Calculated properties

otherwise uncovered (110) surface of InSb, reaction Cl* + H* → HCl(g) (recombinative desorption) at two bonded surface atoms (In-Cl and Sb-H), 1.80 nm² surface cell | transition-state theory on RPBE//r2SCAN+rVV10 (remark: r2SCAN+rVV10 missed its lab check on barriers) | lg(k/s⁻¹) at 300 °C: 4.9 | lg(k/s⁻¹) at 400 °C: 6.1 | lg(k/s⁻¹) at 500 °C: 7.0
beta-silicon nitride [P6<sub>3</sub>/m, No. 176], Si-site vanadium, +1 charge state, 1 × 10²⁰ defects per cm³, excluding phonon scattering by free carriers | HSE06 (partly with r2SCAN force constants) + T-matrix and Boltzmann transport (remark: the same calculation in r2SCAN missed its lab check on dopants that give free carriers; the defect's scattering is probably a little low; this method makes the pure crystal's conductivity far too high) | average phonon-defect relaxation rate 1/τ at 2 THz, force-constant change only: 0.26 ns⁻¹ | average phonon-defect relaxation rate 1/τ at 3 THz, force-constant change only: 2.5 ns⁻¹ | average phonon-defect relaxation rate 1/τ at 4 THz, force-constant change only: 3.9 ns⁻¹ | average phonon-defect relaxation rate 1/τ at 6 THz, force-constant change only: 24 ns⁻¹ | average phonon-defect relaxation rate 1/τ at 8 THz, force-constant change only: 47 ns⁻¹ | average phonon-defect relaxation rate 1/τ at 12 THz, force-constant change only: 44 ns⁻¹